Computed values

## Ti2MnGa (space group P4/mmm, #123), (101) surface plane, terminated by Ti over Ga
r2SCAN results
vacuum work function: 3.9 eV

## Ni2TiIn (space group Fm-3m, #225), (100) surface plane, terminated by TiIn over 2 Ni
r2SCAN results
vacuum work function: 4.2 eV

## ScB4 (space group P4/mbm, #127), (100) surface plane, terminated by ScB over B
r2SCAN results
vacuum work function: 4.2 eV

## MnFeSi2 (space group P21, #4), (001) surface plane, terminated by Fe over Si
r2SCAN results
vacuum work function: 4.5 eV

## PrCuCd (space group P-62m, #189), (10-10) surface plane, terminated by PrCuCd over Cd
r2SCAN results
vacuum work function: 3.2 eV

## Mn7Pd9 (space group I4/mmm, #139), (101) surface plane, terminated by half a plane of Mn2Pd2 over 2 Pd
r2SCAN results
vacuum work function: 4.0 eV

## Nb21S8 (space group I4/m, #87), (110) surface plane, terminated by S over Nb and NbS
r2SCAN results
vacuum work function: 4.1 eV

## Sc3AgN (space group I4/mcm, #140), (101) surface plane, terminated by N over Sc
r2SCAN results
vacuum work function: 4.2 eV

## antiperovskite Ni3InN, (111) surface plane, terminated by Ni3In over N
r2SCAN results
vacuum work function: 4.9 eV

## Fe2AuAl3 (space group P4/mmm), (101) surface, ending in half a plane of Al over AuAl
r2SCAN results
vacuum work function: 4.2 eV

## TbCrO4 (space group I41/amd), (110) surface, ending in 2 O over TbCr, pattern: 1 of 2 that end so
r2SCAN results
vacuum work function: 5.0 eV

## lanthanum aluminum germanide (space group I41md, #109), (001) surface plane, terminated by half a plane of La over Ge
r2SCAN results
vacuum work function: 2.6 eV

## Pd2AuBi (space group Fm-3m), (100) surface, ending in half a plane of AuBi over 2 Pd
r2SCAN results
vacuum work function: 4.4 eV

## LaCo2B2 (space group I4/mmm, #139), (101) surface plane, terminated by half a plane of La over Co
r2SCAN results
vacuum work function: 2.6 eV

## Ti4NiC2 (space group Cmcm, #63), (001) surface plane, terminated by TiNi over Ti
r2SCAN results
vacuum work function: 4.2 eV

## Ta2Ge (space group I4/mcm), (110) surface, ending in half a plane of Ge over Ta
r2SCAN results
vacuum work function: 5.1 eV